compound & space group & system & theory & remark & E$_{form}$ [eV] \\
\hline
Sc5Rh2Au & Fmmm & neutral Sc vacancy (9-fold site), 32-atom cell, from the pure elements & HSE06 hybrid DFT & doubtful: it includes the strain energy of another functional's geometry & 2.07 \\
As$_2$InK$_2$Na & No. 15 & neutral interstitial sodium ($\mathrm{Na_{i}}$), vs. pure elements, 24 atoms/cell & LAK & doubtful: it includes the strain energy of another functional's geometry & 1.33 \\
AuMgSb & No. 119 & neutral magnesium-site vacancy ($\mathrm{V_{Mg}}$), (001) biaxial strain ε = -2%, 24-atom cell, relative to the pure elements & PET-OMat-S (machine-learned potential) & - & 0.67 \\
perovskite H$_3$LiNi & - & neutral hydrogen-site vacancy ($\mathrm{V_{H}}$), vs. pure elements, 40 atoms/cell & r2SCAN+rVV10 & - & 0.72 \\